DFT results

At the r²SCAN+rVV10 level, the etch step (*Ge)2(*SiH)GeH + H2O(g) → (*Ge)2(*SiH)Ge(OH) + H2(g) (H2O replacing H) on Si₀.₅Ge₀.₅(100)-(2×1), with one H on each dimer atom (1.22 nm² cell) (remark: one random arrangement of the alloy) shows a bond distance of the new Ge–O bond in the final state of 1.80 Å.
At the hybrid DFT (HSE06) level, interstitial O next to interstitial O in 4H-SiC in P63mc (4H polytype, charge +1, spin 1/2, about Cs symmetry, nucleus: Si with 1 O at 1.71 Å and 3 C at 1.84 to 1.86 Å, 2.53 Å from the atom with the most spin) (remark: this charge is never the stable one) shows a Voronoi spin population of the atom of 0.006 electrons, a spin-up minus spin-down s occupation in the atom's PAW sphere of 0.003 electrons and a d-projected spin magnetization within the atom's PAW sphere of 0.004 electrons.
According to LAK on r²SCAN geometries, an O atom (bonded to 1 In and 2 Zn; to 1 In and 3 Zn without the defect; 3.70 Å from the defect) at an O vacancy (charge 0; the missing O was bonded to 1 Ga and 2 Zn; nearest metals Zn at 1.6 Å, Ga at 1.7 Å, Zn at 1.8 Å, Zn at 2.7 Å and Zn at 3.3 Å) in non-crystalline InGaZnO₄ (remark: such values missed their lab check; a learned potential made the glass) has a ¹⁷O quadrupolar coupling constant C_Q of 4.45 MHz.
At the RPBE ΔSCF on r²SCAN+rVV10 geometries level, a C atom (bonded to 2 H and 2 C, and to Mo of the surface) of intact adsorbed butanal on bare (110)-oriented molybdenum surface (coverage 0.89 per nm²) (remark: not checked against measurements) shows a core-level C 1s binding-energy shift (relative to C bonded to 2 H and 2 C in gaseous butanal, 1.50 and 1.52 Å from its heavy neighbours, after adding the adsorbate-free surface's work function) of -1.53 eV.
According to CCSD(T)//ωB97X-D3(BJ), the gas-phase ion-pair formation e⁻ + ReO3Me → ReO2Me⁺ + O⁻ + e⁻ (remark: not checked against measurements) has a thermodynamic threshold energy at 0 K of 14.10 eV.
At the PBE0-D3(BJ)/SMD//B3LYP-D4 level, aqueous Sn–N bond cleavage by HF and H₃O⁺ in the Sn(OH)₃-NHSn(OH)₃ cluster model of an oxidized tin nitride surface (3 further explicit waters, etchant at 1 mol/L, its parts already together, a path on which the metal first binds the new group) (remark: this method missed its lab check; the change with temperature is unreliable; the metal has fewer neighbors than in many solids, so may react far more easily than its film; the metal may hold too few waters; ωB97M-V's barriers on metals are below measured ones; forms with a further bridge, which can be much lower, were left out) shows a log10 of the per-bond transition state theory rate in s⁻¹ at 80 °C with 1 M preformed etchant complex of 2.1.
According to RPBE-D3//r²SCAN+rVV10, Zr(NMe2)4 adsorbed on hydroxylated anatase TiO2(001), with 4.7 terminal OH per nm² (coverage 0.78 per nm², reacted: ZrC8H26N4 (with H2 from the surface, on O)) (remark: not checked against measurements; the real surface's reconstruction is left out; other products may be lower) has an adsorption energy of the reacted state relative to the gas-phase molecule (negative if exothermic) of -3.57 eV.
According to ωB97M-V/SMD//B3LYP-D4, the aqueous cleavage of the Mo-O bond of MoO2(OH)-OMoO2OH (a cluster model of MoO3) by H3PO4 (3 further explicit waters, etchant at 1 mol/L, a path on which the metal first binds the new group) (remark: this method missed its lab check; includes the metal's uptake of water; the metal may hold too few waters; forms with a further bridge, which can be much lower, were left out) has an Eel(reactant complex) − Eel(separated reactants) of -68.1 kJ/mol, a ΔE‡_el (separated reactants → TS1, Mo-O bond formation) of -46.8 kJ/mol, an electronic energy of the pre-cleavage intermediate bearing a new non-water ligand on the metal, referenced to the free reactants of -63.1 kJ/mol, an electronic energy of the second saddle point (Mo-O breaking) relative to the separated-reactant asymptote of -38.5 kJ/mol and a ΔEel(separated reactants → product complex) of -51.3 kJ/mol.
At the r²SCAN-D4//ωB97X-D3(BJ) level, the gas-phase dissociation MoCl2(NCMe) → MoCl(NCMe) + Cl (NCMe: acetonitrile) (remark: not checked against measurements; a ground state's spin is unsure) shows a bond strength (BDE, 0 K) of 4.35 eV.
According to HSE06 on r²SCAN geometries, an O atom (bonded to 2 Ga and 1 Zn; 3.00 Å from the defect) at an O vacancy (charge 0; the missing O was bonded to 2 In and 1 Ga; nearest metals Ga at 1.6 Å, In at 1.7 Å, In at 2.2 Å, Zn at 3.8 Å and In at 3.9 Å) in amorphous 2:1:1 indium-gallium-zinc oxide (remark: such values missed their lab check; a learned potential made the glass; the sign means little, as η is near 1) has a ¹⁷O quadrupolar coupling constant C_Q of 4.91 MHz.
According to r²SCAN-D4//ωB97X-D3(BJ), the gas-phase electron–RuF₂Cl₂ collision process yielding the RuF₂Cl⁺ fragment ion, a neutral Cl atom and 2 free electrons (remark: not checked against measurements; a ground state's spin is unsure) has a thermodynamic threshold energy at 0 K of 12.38 eV.
At the HSE06-D3(BJ)//r²SCAN+rVV10 level, the reaction Ga* + F* + Hhfac(g) → Ga(hfac)* + HF(g) at a top Ga atom (originally bonded to 5 F) on GaF3(01-12) at its fivefold site (2.01 nm² cell) (remark: not checked against measurements) shows a ΔE of ligand uptake of -0.70 eV.
According to r²SCAN + Landauer transport, Si substituting for Ti at the (131) twin boundary in C54 TiSi₂ (2.74 solute atoms per nm², with a the shortest axis and c the longest) (remark: this method missed its lab check on pure metals' clean boundaries; may not be converged) has a ΔγGB (specific resistance change from the clean GB) of -0.13 fΩ m², a Sharvin-corrected specific resistance of 1.81 fΩ m², an average electron reflection coefficient of 53.1 % and an area-normalised Landauer conductance, G/A of 0.2926 ×10¹⁵ S/m².
According to DFT (r2SCAN), H at the Ir(111)/TaN(0001) coincidence interface with N-terminated WC-type TaN (one solute atom per 1.02 nm², matched at 16:13 surface cells, rotated by 13.9°, TaN strained by 2.7% and 2.7%) (remark: not checked against measurements; an idealized interface, with no sites tried inside the TaN) has a solute trapping energy at the most stable trap site relative to an interstitial site in bulk Ir, negative if trapped of -1.24 eV.
At the DD-PBE0 on HSE06 geometries level, the point defect V_{Y} in cubic yttria in No. 206 (charge +1, spin 1, on the Y site with 6 O at a mean 2.28 Å, about C1 symmetry, nucleus: O with 3 Y at 2.28 to 2.40 Å, with the most spin) (remark: the state is in doubt) shows an a_iso(¹⁷O) of -21.3 MHz, an electron–nuclear dipolar coupling constant T for ¹⁷O (A∥ = A_iso + 2T) of -64.3 MHz, a ¹⁷O quadrupolar coupling constant CQ of -16.6 MHz and a Voronoi spin population of the atom of 0.911 electrons.
At the CCSD(T)//PBE0-D3(BJ) level, the gas-phase reaction AlMeCl2 + HF → AlFCl2 + CH4 (remark: not checked against measurements; the reactants first form a complex; the barrier from the reactants' complex may be much higher) shows a HTS − ΣH(separated reactants) at 298 K, one step of -13.1 kJ/mol.
According to ωB97M-V//ωB97X-D3(BJ), gaseous GaH2(OSiMe3) (name: dihydrido(trimethylsiloxo)gallium) has a C 2p contribution to the orbital from which the electron is removed in vertical ionisation of 44 %, an O 2p contribution to the orbital from which the electron is removed in vertical ionisation of 32 %, a H 1s contribution to the orbital from which the electron is removed in vertical ionisation of 12 %, a Si 3p contribution to the orbital from which the electron is removed in vertical ionisation of 6 % and an RMS radius of the vertically ionized orbital of 2.1 Å.
According to rev-vdW-DF2 with HSE06 band edges, interstitial W in diamond cubic Si in Fd-3m (with the pure elements as reservoirs) (remark: a lower state may be missing; not checked against measurements) has a defect formation energy E^f for a mid-gap Fermi level of 3.29 eV and an equilibrium charge state for a mid-gap Fermi level of 0.00 e.
At the PBE0-D3(BJ) on r²SCAN+rVV10 geometries level, the reaction Si-N + H2 → Si-H + H-N of one molecule with one Si-N bond in silicon-rich hydrogenated amorphous silicon nitride (SiN:H) with 13% H (modelled as Si52N56H16) (at one 1.71 Å bond picked as typical, with the attacked Si bonded to 4 N, and the leaving N to 3 Si at angles of 105° and 117° to the bond) (remark: the same calculation in r2SCAN+rVV10 missed its lab check on reaction energies; the glass is a bond-switching model; the attacked bond doesn't fully break) shows an energy of reaction from the separated gas molecule and glass, negative when energetically favored of 0.96 eV.
According to r²SCAN-D4//ωB97X-D3(BJ), the gas-phase dissociative ionization e⁻ + Sb(NMe2)2 → Sb(NMe2)⁺ + NMe2 + 2 e⁻ (remark: not checked against measurements) has a thermodynamic threshold energy at 0 K of 8.73 eV.
According to DFT (r2SCAN), C on O's site next to C on O's site in alpha-Al2O3 in R-3c (charge -2, C1 symmetry, local vibrational mode: the 2nd highest of 2 found about its light atoms, shared by the defect's C and C) (remark: its lab check passed, but had no case like this) has a wave number within the harmonic approximation of 967 cm⁻¹ and a wavenumber ν̃ in the harmonic approximation with both defect C atoms labelled with C-13 instead of C-12 of 942 cm⁻¹.
According to PBEsol on HSE06 geometries, the point defect Au_{Si} in β-silicon nitride (charge +1, spin 1, about C1 symmetry, nucleus: Si with 4 N at 1.69 to 1.77 Å, 3.3 Å from the atom with the most spin) (remark: the isotropic part lacks core polarization) has a ²⁹Si isotropic hyperfine coupling constant of 6.38 MHz and an anisotropic ²⁹Si hyperfine constant b (A∥ = a + 2b) of -0.58 MHz.
At the DLPNO-CCSD(T)/CBS//B3LYP-D4 plus ωB97M-V/SMD solvation level, Ge–Cl bond cleavage in Ge(OH)₃-Cl by OH⁻ in aqueous solution (3 further explicit waters, etchant at 1 mol/L, associative path) (remark: this method missed its lab check; in ωB97M-V/SMD it lies below a neighboring minimum, so is no barrier from that side) shows a ΔG‡(TS1) vs. separated reactants (Ge–O formation, 25 °C) of 5.8 kJ/mol, a ΔG of TS2 vs. separated reactants (H transfer, 25 °C) of 21.4 kJ/mol and a ΔG‡(TS3) relative to separated reactants (Ge–Cl scission + 2 H transfers, 25 °C) of 21.1 kJ/mol.
According to optB88-vdW//r²SCAN+rVV10, the reaction C6H15OSi* + H* → C6H16OSi at a full inhibitor layer of (tert-butyl)(dimethylamino)dimethylsilane (bound by SiMe2(tBu)(NMe2) + H* → SiC6H15* + C2H7N; 0.7 per nm²) on methylated a-SiO₂ (SiOCH model) with 2.8 Si-CH₃ and 1.4 OH per nm² (1.45 nm² cell) (remark: r2SCAN+rVV10 missed its lab check on layers' densities and losses; from a constrained structure, not a true saddle; one patch of a glass that a learned potential made; the products lie above the transition state; the saddle may be that of another motion; the slab may have a lower form) has an activation energy (E_act) of 5.40 eV.